GGA-PBE gives the (11-20) surface of SnSi4C3Ge2 (R3m) (3.5 Å film) an E_vac − E_CBM of 4.04 eV. WC gives Mg4Ag3Au (Im-3m) (remark: doubtful: it includes the strain energy of another functional's geometry) an energy of mixing ΔE_mix (reference states: MgAu and MgAg, both in space group Pm-3m) of -4.200 meV per atom. GGA-PBE predicts that a V_{Ga}⁰ center in A15 Nb₃Ga (simulation box of 32 atoms) has an average nearest-neighbor outward relaxation at the defect site of 0.003 Å and a maximum host-atom displacement of 0.015 Å. revPBE gives a (110) slab of bcc Mo (d_slab = 13.4 Å) an electronic density of states near the Fermi level (within about 0.2 eV) of 0.826 states/eV per atom.